Simulation summary

## Li2PbPAs in P4mm
LDA results
N(E) within ~0.2 eV of EF: 0.387 states/eV per atom

## V2O5 in Cmmm
revTPSS results
N(E) within ~0.2 eV of EF: 0.165 states/eV per atom

## cubic Cd2RuSc in Fm-3m, fixed ScRuGa2 cell
PBE results
N(E) within ~0.2 eV of EF: 1.041 states/eV per atom
mean Fermi velocity ⟨vF⟩: 3.367 10⁵ m/s

## hexagonal ReB2 in P63/mmc, at 2 GPa
LDA results
N(E) within ~0.2 eV of EF: 0.208 states/eV per atom

## tetragonal ZnAgZrC2 in I-4m2
LDA results
N(E) within ~0.2 eV of EF: 0.418 states/eV per atom

## trigonal ordered Sn1.5Ge0.5C in P3m1
SCAN results
N(E) within ~0.2 eV of EF: 0.172 states/eV per atom

## bcc Rb, ε_[001] = +2%, uniaxial
RPBE results
N(E) within ~0.2 eV of EF: 0.927 states/eV per atom
mean Fermi velocity ⟨vF⟩: 7.402 10⁵ m/s
strain-induced change in total energy: -0.237 meV atom⁻¹
uniaxial stress (tension positive): -0.018 GPa

## FeCl2, freestanding sheet
PBEsol results
N(E) within ~0.2 eV of EF: 0.705 states/eV per atom
electron spin polarization in an energy window around EF: -100 %
largest atomic spin magnetic moment: 3.452 μB

## orthorhombic VTi3Si4 in Pmmm, ε_[100] = +2.4%, uniaxial
PBE results
N(E) within ~0.2 eV of EF: 0.671 states/eV per atom

## trigonal TaTiSeTe3 in P3m1
rev-vdW-DF2 results
N(E) within ~0.2 eV of EF: 0.727 states/eV per atom

## trigonal W3Se4Te2 in P3m1, fixed Pt3Se4Te2 cell
optB88-vdW results
remark: doubtful
N(E) within ~0.2 eV of EF: 0.765 states/eV per atom

## tetragonal Ni2Pt3Mn3 in P4mm
PW91 results
remark: not the ground state
N(E) within ~0.2 eV of EF: 1.049 states/eV per atom
electron spin polarization in an energy window around EF: 2.66 %
largest atomic spin magnetic moment: 3.096 μB

## antiperovskite La3InN in Pm-3m
WC results
N(E) within ~0.2 eV of EF: 0.531 states/eV per atom

## tetragonal Zr2CN in P4/mmm
revPBE results
N(E) within ~0.2 eV of EF: 0.250 states/eV per atom
mean Fermi velocity ⟨vF⟩: 8.054 10⁵ m/s

## monoclinic GeSiCSn in Cm
AM05 results
N(E) within ~0.2 eV of EF: 0.305 states/eV per atom

## trigonal Ni2RuSi6 in P-3m1, (0001)-plane biaxial strain: +2.4%
LDA results
N(E) within ~0.2 eV of EF: 0.288 states/eV per atom

## hexagonal Au2PtIr in P-6m2
r²SCAN results
N(E) within ~0.2 eV of EF: 1.150 states/eV per atom
mean Fermi velocity ⟨vF⟩: 3.348 10⁵ m/s

## SiC in P3m1, at 2 GPa
GFN1-xTB (tight binding) results
remark: doubtful: it relaxed to a cell whose proportions differ from the given one's by over 8%
N(E) within ~0.2 eV of EF: 0.202 states/eV per atom

## orthorhombic Ti2NF2Cl in Pmmm
rSCAN results
N(E) within ~0.2 eV of EF: 0.408 states/eV per atom

## trigonal ordered Si1.5Sn0.5C in P3m1
r²SCAN results
N(E) within ~0.2 eV of EF: 0.045 states/eV per atom

## orthorhombic Bi4Mn2MgCa in Pmm2, P = 6 GPa
LDA results
N(E) within ~0.2 eV of EF: 0.566 states/eV per atom
largest atomic spin magnetic moment: 2.991 μB

## orthorhombic MoNb in Cmm2, (001)-plane biaxial strain: -1.5%
LAK results
N(E) within ~0.2 eV of EF: 0.652 states/eV per atom

## Ir2Pd in I4/mmm, +0.8% biaxial strain in the (001) plane
LDA results
N(E) within ~0.2 eV of EF: 1.256 states/eV per atom
mean Fermi velocity ⟨vF⟩: 4.190 10⁵ m/s

## tetragonal Al2NiRu in P4/mmm, P = 6 GPa
PBE results
N(E) within ~0.2 eV of EF: 0.350 states/eV per atom

## Al2PbSnO6 in P4/mmm
PBEsol results
N(E) within ~0.2 eV of EF: 0.329 states/eV per atom

## cubic CuMg3O4 in Pm-3m
LAK results
N(E) within ~0.2 eV of EF: 0.173 states/eV per atom

## orthorhombic GeSi3C3Sn in Pmm2, ε_[100] = -1.5%, uniaxial
PBE+D3(BJ) results
N(E) within ~0.2 eV of EF: 0.160 states/eV per atom

## tetragonal Al2NiTa in I4/mmm, P = 1.5 GPa
PBE results
N(E) within ~0.2 eV of EF: 0.804 states/eV per atom
mean Fermi velocity ⟨vF⟩: 2.702 10⁵ m/s

## orthorhombic Fe6CoMn in Pmm2, P = 8 GPa
PBE results
N(E) within ~0.2 eV of EF: 1.227 states/eV per atom

## cubic BiSi3 in Im-3m, (001)-plane biaxial strain: +1%
WC results
N(E) within ~0.2 eV of EF: 0.551 states/eV per atom
strain-induced change in total energy: 2.585 meV atom⁻¹
average in-plane normal stress (+ tensile, − compressive): 2.026 GPa

## monoclinic VPtGeSi in Pm, (001)-plane biaxial strain: -1.5%
rev-vdW-DF2 results
N(E) within ~0.2 eV of EF: 0.619 states/eV per atom
strain-induced change in total energy: 4.584 meV atom⁻¹
average in-plane normal stress (+ tensile, − compressive): -3.362 GPa

## rhombohedral NbBSi2 in R3m, fixed NbBGe2 cell
PBEsol results
N(E) within ~0.2 eV of EF: 0.375 states/eV per atom
mean Fermi velocity ⟨vF⟩: 5.640 10⁵ m/s